{"compound": "ScMo2AlC2", "space_group": "P63/mmc", "method": "r2SCAN", "Bader volume averaged over Sc sites [Å^3]": 8.7, "Bader volume averaged over Mo sites [Å^3]": 15.7, "Bader volume averaged over Al sites [Å^3]": 13.3, "Bader volume averaged over C sites [Å^3]": 11.5}